formula & system & method & remark & quadrupole coupling C_Q of ¹¹⁵In [MHz] & field-gradient asymmetry η \\
\hline
amorphous InGaZnO4 of low density (4.75 g/cm³) & In atom (neighbours O at 2.01, 2.05, 2.09 and 2.10 Å; nearest metal In at 3.22 Å; 2.15 Å from the defect) at an O vacancy (charge +2; the missing O was bonded to 2 In and 1 Ga; nearest metals In at 2.1 Å, In at 2.3 Å, Ga at 2.7 Å, Ga at 3.3 Å and Ga at 3.9 Å) & HSE06 on r2SCAN geometries & such values missed their lab check, which had only other elements; a learned potential made the glass & 252 & 0.72 \\